Computed values

Ti3Zn2Ga (Cmmm) by MACE-MPA-0 (machine-learned potential) (remark: without LO-TO splitting) => highest zone-center phonon frequency 245 cm-1
Fr2BiF6 (P-3m1) by GGA-PBEsol (remark: without LO-TO splitting) => highest zone-center phonon frequency 452 cm-1
BaScCuSe3 (P21/m) by PET-MAD-S 1.6 (machine-learned potential) (remark: without LO-TO splitting) => highest zone-center phonon frequency 259 cm-1
CsKPt2O4 (Amm2) by MACE-MPA-0 (machine-learned potential) (remark: doubtful: it relaxed to a cell whose proportions differ from the given one's by over 8%; without LO-TO splitting) => highest zone-center phonon frequency 509 cm-1
Ca2RuRhO6 (C2/m) by SevenNet-0 (machine-learned potential) (remark: without LO-TO splitting) => highest zone-center phonon frequency 532 cm-1
Fr5HF4 (I4/m) by GGA-PBEsol (remark: without LO-TO splitting) => highest zone-center phonon frequency 536 cm-1
ScZnIn (P63mc) by MACE-MPA-0 (machine-learned potential) (remark: without LO-TO splitting) => highest zone-center phonon frequency 197 cm-1
TiS5 (Cmcm) by rVV10 (remark: without LO-TO splitting) => highest zone-center phonon frequency 518 cm-1
La2RhPdGe4 (Amm2) by GGA-PBEsol (remark: without LO-TO splitting) => highest zone-center phonon frequency 248 cm-1
MgYAuAg (F-43m) by GGA-PBEsol (remark: without LO-TO splitting) => highest zone-center phonon frequency 213 cm-1
PbCdZn2Se4 (I-4) by GGA-PBEsol (remark: without LO-TO splitting) => highest zone-center phonon frequency 212 cm-1
Ag2Al2SSe3 (C2) by GGA-PBEsol (remark: without LO-TO splitting) => highest zone-center phonon frequency 408 cm-1
CaIrO4 (P21/c) by MACE-MPA-0 (machine-learned potential) (remark: without LO-TO splitting) => highest zone-center phonon frequency 715 cm-1
AgGa2Al3 (C2/m) by PET-OMAD-S (machine-learned potential) (remark: without LO-TO splitting) => highest zone-center phonon frequency 248 cm-1
K4AgCl5 (I4) by PET-MAD-S 1.6 (machine-learned potential) (remark: without LO-TO splitting) => highest zone-center phonon frequency 190 cm-1
Au2InSn (Pmmn) by GGA-PBEsol (remark: without LO-TO splitting) => highest zone-center phonon frequency 175 cm-1